DFT results

RPBE at r2SCAN's lattice gives a substitutional Ga dopant next to a substitutional N dopant (Ga<sub>Si</sub>–N<sub>Si</sub>) in Si (charge 0, C3v symmetry, local vibrational mode: the only one, 2-fold degenerate) a harmonic mode frequency ω (64-site supercell, Brillouin zone sampled at one point) of 566 cm-1.
r2SCAN+rVV10 gives a gain peak (mostly the antisymmetric C-H stretch of CH3 bonded to In) in the infrared difference spectrum (after less before, reacting groups only, field normal to the surface, 20 cm-1 line width) of the step O-H* + InMe3 → O-InMe2* + CH4 on α-cristobalite SiO2(101) with 4.9 single silanols per nm² (1.6 nm² cell) (remark: such values missed their lab check in r2SCAN+rVV10; the product may have lower forms) a harmonic vibrational frequency of 3127 cm-1.